polar orthorhombic (Pca21) HfO2 with Sc on 3.12% of the cation sites and V on 3.12% of the cation sites (stress-free, one quasi-random Hf30ScVO64 cell) was studied in PBEsol (remark: not checked against measurements), where its tr(ε_∞)/3 equals 5.29. Within HSE06, monoclinic P21/c HfO2 with 18.8% cation-site Pr doping and 4.69% of O sites vacant for charge compensation (zero stress, one Hf26Pr6O61 special quasirandom structure (SQS)) (remark: not checked against measurements) is found to have a tr(ε_∞)/3 of 4.15. Within PBEsol, polar Pca2₁ Hf0.5Zr0.5O2 containing Tm on 12.5% of cation sites together with compensating O-site vacancies on 3.12% of O sites (zero stress, one Hf14Zr14Tm4O62 special quasirandom structure (SQS)) (remark: not checked against measurements) is found to have a tr(ε_∞)/3 of 5.15. tetragonal (P42/nmc) ZrO2 with Ca on 3.12% of the cation sites and W on 3.12% of the cation sites (stress-free, one quasi-random Zr30CaWO64 cell) was studied in r2SCAN (remark: not checked against measurements), where its tr(ε_∞)/3 equals 5.04. Within LDA, monoclinic (P21/c) Hf0.5Zr0.5O2 with Ag on 6.25% of the cation sites and compensating vacancies on 4.69% of the O sites (stress-free, one quasi-random Hf15Zr15Ag2O61 cell) (remark: not checked against measurements) is found to have a tr(ε_∞)/3 of 5.16. tetragonal P42/nmc ZrO2 with Eu substituting 12.5% of the cation sites and charge-compensating vacancies on 3.12% of the O sites (zero stress, one Zr28Eu4O62 special quasirandom structure (SQS)) was studied in r²SCAN+rVV10 (remark: not checked against measurements; the cell is held, and may deform if free), where its tr(ε_∞)/3 equals 4.97. tetragonal (P42/nmc) Hf0.5Zr0.5O2 with Sr on 6.25% of the cation sites and compensating vacancies on 3.12% of the O sites (clamped to the polar phase's (001) plane at +2% biaxial strain, in its own lowest orientation, one quasi-random Hf15Zr15Sr2O62 cell) was studied in PBEsol (remark: not checked against measurements; the tetragonal cell is distorted, and is tetragonal only on average), where its tr(ε_∞)/3 equals 5.15. Within r2SCAN, polar Pca2₁ ZrO2 containing Ca on 6.25% of cation sites together with compensating O-site vacancies on 3.12% of O sites (film orientation (001), +2% biaxial strain, Zr30Ca2O62 simulation cell, one quasi-random structure) (remark: not checked against measurements; the polar phase is strongly distorted) is found to have a tr(ε_∞)/3 of 4.89. ZrO2 (polar orthorhombic, No. 29) doped with Sc and W on 6.25% and 3.12% of the cation sites respectively (zero stress, one Zr29Sc2WO64 special quasirandom structure (SQS)) was studied in LDA (remark: not checked against measurements), where its tr(ε_∞)/3 equals 5.56. monoclinic P21/c Hf0.5Zr0.5O2 with 6.25% cation-site Li doping and 4.69% of O sites vacant for charge compensation (zero stress, one Hf15Zr15Li2O61 special quasirandom structure (SQS)) was studied in LDA (remark: not checked against measurements), where its tr(ε_∞)/3 equals 4.93. (Al, W) co-doped monoclinic HfO2 (P21/c) with 12.5% Al and 6.25% W on the cation sites (zero stress, one Hf26Al4W2O64 special quasirandom structure (SQS)) was studied in LDA (remark: not checked against measurements), where its tr(ε_∞)/3 equals 5.00.